Simulation summary

formula; symmetry; method; result
Yb2Au2Pb; P4/mbm; r²SCAN; "states at the Fermi level per eV per atom of its element (Yb 5d) 0.37; states at the Fermi level per eV per atom of its element (Yb 4f) 1.12; states at the Fermi level per eV per atom of its element (Au 5d) 0.052; states at the Fermi level per eV per atom of its element (Pb 6s) 0.038; states at the Fermi level per eV per atom of its element (Pb 6p) 0.51"
perovskite-type BLuRh3; -; r²SCAN; "states at the Fermi level per eV per atom of its element (Lu 5d) 0.050; states at the Fermi level per eV per atom of its element (Lu 4f) 0.001; states at the Fermi level per eV per atom of its element (Rh 4d) 0.98; states at the Fermi level per eV per atom of its element (B 2p) 0.018"
HfAu4Al3; R-3m; r²SCAN; "states at the Fermi level per eV per atom of its element (Hf 5d) 0.67; states at the Fermi level per eV per atom of its element (Au 5d) 0.077; states at the Fermi level per eV per atom of its element (Al 3p) 0.25"
Eu3NpO7; P-1; r²SCAN; "states at the Fermi level per eV per atom of its element (Eu 5d) 0.042; states at the Fermi level per eV per atom of its element (Eu 4f) 2.94; states at the Fermi level per eV per atom of its element (Np 6d) 0.008; states at the Fermi level per eV per atom of its element (Np 5f) 0.33; states at the Fermi level per eV per atom of its element (O 2p) 0.073"
Cu6MoSe8Ti; P-42m; r²SCAN; "states at the Fermi level per eV per atom of its element (Cu 3d) 0.061; states at the Fermi level per eV per atom of its element (Ti 3d) 0.015; states at the Fermi level per eV per atom of its element (Mo 4d) 0.81; states at the Fermi level per eV per atom of its element (Se 4p) 0.080"
Ca2Sc4Bi3O2; I4/mmm; r²SCAN; "states at the Fermi level per eV per atom of its element (Ca 3d) 0.12; states at the Fermi level per eV per atom of its element (Sc 3d) 0.75; states at the Fermi level per eV per atom of its element (Bi 6s) 0.003; states at the Fermi level per eV per atom of its element (Bi 6p) 0.047; states at the Fermi level per eV per atom of its element (O 2p) 0.041"
Ti2MoMn; P4/mmm; r²SCAN; "states at the Fermi level per eV per atom of its element (Ti 3d) 1.11; states at the Fermi level per eV per atom of its element (Mo 4d) 0.90; states at the Fermi level per eV per atom of its element (Mn 3d) 1.07"
Zr5MnBi3; P-62m; r²SCAN; "states at the Fermi level per eV per atom of its element (Zr 4d) 0.66; states at the Fermi level per eV per atom of its element (Mn 3d) 0.91; states at the Fermi level per eV per atom of its element (Bi 6s) 0.012; states at the Fermi level per eV per atom of its element (Bi 6p) 0.066"
BaSn2Te4; I422; r²SCAN+rVV10; "states at the Fermi level per eV per atom of its element (Ba 5d) 0.085; states at the Fermi level per eV per atom of its element (Sn 5s) 0.23; states at the Fermi level per eV per atom of its element (Sn 5p) 0.096; states at the Fermi level per eV per atom of its element (Te 5s) 0.011; states at the Fermi level per eV per atom of its element (Te 5p) 0.29"
O8RuSnSr4; P4/mmm; r²SCAN; "states at the Fermi level per eV per atom of its element (Sr 4d) 0.027; states at the Fermi level per eV per atom of its element (Sn 5s) 0.00; states at the Fermi level per eV per atom of its element (Sn 5p) 0.00; states at the Fermi level per eV per atom of its element (Ru 4d) 1.63; states at the Fermi level per eV per atom of its element (O 2p) 0.093"
RuY2Zn6; P-3m1; r²SCAN; "states at the Fermi level per eV per atom of its element (Y 4d) 1.14; states at the Fermi level per eV per atom of its element (Ru 4d) 0.72; states at the Fermi level per eV per atom of its element (Zn 3d) 0.012"
In6Te7; P21/m; r²SCAN+rVV10; "states at the Fermi level per eV per atom of its element (In 5s) 0.023; states at the Fermi level per eV per atom of its element (In 5p) 0.009; states at the Fermi level per eV per atom of its element (Te 5s) 0.002; states at the Fermi level per eV per atom of its element (Te 5p) 0.040"
GeMnNb; P-62m; r²SCAN; "states at the Fermi level per eV per atom of its element (Nb 4d) 0.88; states at the Fermi level per eV per atom of its element (Mn 3d) 0.62; states at the Fermi level per eV per atom of its element (Ge 4s) 0.008; states at the Fermi level per eV per atom of its element (Ge 4p) 0.10"
AlErGe; Cmcm; r²SCAN; "states at the Fermi level per eV per atom of its element (Er 5d) 0.35; states at the Fermi level per eV per atom of its element (Al 3p) 0.087; states at the Fermi level per eV per atom of its element (Ge 4s) 0.017; states at the Fermi level per eV per atom of its element (Ge 4p) 0.21"
AgCuO2; C2/m; r²SCAN; "states at the Fermi level per eV per atom of its element (Ag 4d) 0.13; states at the Fermi level per eV per atom of its element (Cu 3d) 0.17; states at the Fermi level per eV per atom of its element (O 2p) 0.14"
Heusler Co2NbSn; -; r²SCAN; "states at the Fermi level per eV per atom of its element (Co 3d) 0.12; states at the Fermi level per eV per atom of its element (Nb 4d) 1.01; states at the Fermi level per eV per atom of its element (Sn 5s) 0.006; states at the Fermi level per eV per atom of its element (Sn 5p) 0.067"
ScPdZn; I4mm; r²SCAN; "states at the Fermi level per eV per atom of its element (Sc 3d) 0.47; states at the Fermi level per eV per atom of its element (Pd 4d) 0.12; states at the Fermi level per eV per atom of its element (Zn 3d) 0.003"
TaPd7Pt4; P-1; r²SCAN; "states at the Fermi level per eV per atom of its element (Ta 5d) 0.27; states at the Fermi level per eV per atom of its element (Pd 4d) 0.80; states at the Fermi level per eV per atom of its element (Pt 5d) 1.16"
La2NiPb3Pt2Yb; Amm2; r²SCAN; "states at the Fermi level per eV per atom of its element (Pb 6s) 0.030; states at the Fermi level per eV per atom of its element (Pb 6p) 0.41"
Co2CuSc3; P4/mmm; r²SCAN; "states at the Fermi level per eV per atom of its element (Sc 3d) 0.54; states at the Fermi level per eV per atom of its element (Co 3d) 0.20; states at the Fermi level per eV per atom of its element (Cu 3d) 0.14"
Cu5La4Pt2; P2/m; r²SCAN; "states at the Fermi level per eV per atom of its element (La 5d) 0.95; states at the Fermi level per eV per atom of its element (La 4f) 0.091; states at the Fermi level per eV per atom of its element (Pt 5d) 0.15; states at the Fermi level per eV per atom of its element (Cu 3d) 0.070"
ordered Nb7W0.5Mo0.5; Cmmm; r²SCAN; "states at the Fermi level per eV per atom of its element (Nb 4d) 1.07; states at the Fermi level per eV per atom of its element (W 5d) 0.81; states at the Fermi level per eV per atom of its element (Mo 4d) 0.79"
CLa6Mg2O; Fm-3m; r²SCAN; "states at the Fermi level per eV per atom of its element (La 5d) 1.15; states at the Fermi level per eV per atom of its element (La 4f) 0.078; states at the Fermi level per eV per atom of its element (C 2p) 0.11; states at the Fermi level per eV per atom of its element (O 2p) 0.024"
CuPd4Sc; Cmmm; r²SCAN; "states at the Fermi level per eV per atom of its element (Sc 3d) 0.24; states at the Fermi level per eV per atom of its element (Pd 4d) 0.19; states at the Fermi level per eV per atom of its element (Cu 3d) 0.087"
Cl2Ge3La3; C2/m; r²SCAN+rVV10; "states at the Fermi level per eV per atom of its element (La 5d) 0.45; states at the Fermi level per eV per atom of its element (La 4f) 0.078; states at the Fermi level per eV per atom of its element (Ge 4s) 0.009; states at the Fermi level per eV per atom of its element (Ge 4p) 0.14; states at the Fermi level per eV per atom of its element (Cl 3p) 0.019"
CaPd6Sb; P4/mmm; r²SCAN; "states at the Fermi level per eV per atom of its element (Ca 3d) 0.15; states at the Fermi level per eV per atom of its element (Pd 4d) 0.31; states at the Fermi level per eV per atom of its element (Sb 5s) 0.041; states at the Fermi level per eV per atom of its element (Sb 5p) 0.43"
EuPt2Si2; I4/mmm; r²SCAN; "states at the Fermi level per eV per atom of its element (Eu 5d) 0.54; states at the Fermi level per eV per atom of its element (Eu 4f) 1.01; states at the Fermi level per eV per atom of its element (Pt 5d) 0.44; states at the Fermi level per eV per atom of its element (Si 3p) 0.33"
CsSn4O8; I4/m; r²SCAN; "states at the Fermi level per eV per atom of its element (Sn 5s) 0.13; states at the Fermi level per eV per atom of its element (Sn 5p) 0.025; states at the Fermi level per eV per atom of its element (O 2p) 0.049"
LaRu; P63/mmc; r²SCAN; "states at the Fermi level per eV per atom of its element (La 5d) 0.32; states at the Fermi level per eV per atom of its element (La 4f) 0.045; states at the Fermi level per eV per atom of its element (Ru 4d) 0.42"
IrRuZr6; I4/mmm; r²SCAN; "states at the Fermi level per eV per atom of its element (Zr 4d) 0.70; states at the Fermi level per eV per atom of its element (Ru 4d) 0.65; states at the Fermi level per eV per atom of its element (Ir 5d) 0.50"
Ba3Rh4Sn4; I-43m; r²SCAN; "states at the Fermi level per eV per atom of its element (Ba 5d) 0.41; states at the Fermi level per eV per atom of its element (Rh 4d) 0.55; states at the Fermi level per eV per atom of its element (Sn 5s) 0.055; states at the Fermi level per eV per atom of its element (Sn 5p) 0.39"
Al3Ni12Sn; P4/mmm; r²SCAN; "states at the Fermi level per eV per atom of its element (Ni 3d) 0.62; states at the Fermi level per eV per atom of its element (Al 3p) 0.14; states at the Fermi level per eV per atom of its element (Sn 5s) 0.070; states at the Fermi level per eV per atom of its element (Sn 5p) 0.17"